First-principles data

TaHfSi (I4/mmm)
functional: GGA-PBEsol
bulk modulus: 173 GPa

Sn$_2$Sc$_6$N (Fm-3m)
functional: PET-MAD-S 1.6 (machine-learned potential)
bulk modulus: 74 GPa